DFT results

* SbTe<sub>3</sub> (Im-3m, cubic): r2SCAN+rVV10 heat of formation 0.04 eV/atom
* SnCo (R-3m, rhombohedral): DFT-r2SCAN heat of formation 0.15 eV/atom [observed: SnCo (P6/mmm): formation enthalpy = -0.152 eV/atom (298 K)]